Calculated properties

We ran r²SCAN on the neutral point defect V_O (next to 1 Ir) in IrLa6O12 (R-3) (38-atom supercell, elemental reference states) and found that its formation energy E_f is 3.1 eV.

When the neutral point defect Ge_Sn in SnGe9Si2 (P-4m2) (48-atom supercell, elemental reference states) is calculated with LDA (remark: doubtful: it includes the strain energy of another functional's geometry), the formation energy E_f is -0.1 eV.

We ran HSE06+D3(BJ) on a neutral Te-on-Nb antisite in ZrNbTe4 (C2/m) (36-atom cell, from the pure elements) (remark: doubtful: it includes the strain energy of another functional's geometry) and found that its formation energy E_f is 1.6 eV.

When the neutral point defect V_Te (site 1 of 2) in Rh2Te (P31m) (rhodium-rich, 27 atoms/cell) is calculated with rev-vdW-DF2 (remark: doubtful: it includes the strain energy of another functional's geometry), the formation energy E_f is 1.0 eV.

We ran PET-OMAD-S (machine-learned potential) on the neutral point defect V_Ga (next to 1 N) in Ga3N2P (P3m1) (24-atom supercell, elemental reference states) and found that its formation energy E_f is 1.5 eV.

We ran r²SCAN on the neutral point defect Ti_Pd in PdTi2N (R-3m) (28-atom supercell, elemental reference states) and found that its formation energy E_f is 0.7 eV.

We ran PBEsol on the neutral point defect V_Sc in InSc2N (R-3m) (28-atom supercell, elemental reference states) and found that its formation energy E_f is 3.6 eV.

When the neutral point defect V_Au in SnAuPd2 (P4/mmm) (32-atom supercell, elemental reference states) is calculated with r²SCAN, the formation energy E_f is 0.5 eV.

We ran PET-MAD-S 1.6 (machine-learned potential) on the neutral point defect V_Ta in WTaN (P3m1) (27-atom supercell, elemental reference states) and found that its formation energy E_f is 1.3 eV.

We ran HSE06 on the neutral point defect Sn_Si in SnGeSi (P-3m1) (24-atom supercell, elemental reference states) (remark: doubtful: it includes the strain energy of another functional's geometry) and found that its formation energy E_f is 0.0 eV.

We ran r²SCAN on the neutral point defect V_O in YLa3O6 (P-6m2) (30-atom supercell, elemental reference states) and found that its formation energy E_f is 6.2 eV.

We ran MACE-MPA-0 (machine-learned potential) on the neutral point defect Si_i in PdPt2Si4 (R-3m) (28-atom supercell, elemental reference states) (remark: doubtful) and found that its formation energy E_f is 1.0 eV.

We ran HSE06 on the neutral point defect Mo_V in MoVF6 (R-3) (32-atom supercell, elemental reference states) (remark: doubtful: two programs disagree under PBEsol) and found that its formation energy E_f is 3.5 eV.

We ran HSE06 on the neutral point defect Ca_Pd in SnPd6Ca2 (P-3) (27-atom supercell, elemental reference states) (remark: doubtful: it includes the strain energy of another functional's geometry) and found that its formation energy E_f is 0.5 eV.

When the neutral point defect Sc_Y in ScYTe (P4/nmm) (24-atom supercell, elemental reference states) is calculated with LDA (remark: doubtful: it includes the strain energy of another functional's geometry), the formation energy E_f is 0.6 eV.

When a neutral F interstitial in K2IrF6 (P-3m1) (27-atom cell, from the pure elements) is calculated with HSE06 (remark: doubtful: it includes the strain energy of another functional's geometry), the formation energy E_f is -0.2 eV.